Simulation summary

compound, symmetry, functional, C44 [GPa]
YScInN3, "I4mm, tetragonal", MACE-MPA-0 (machine-learned potential), 109.2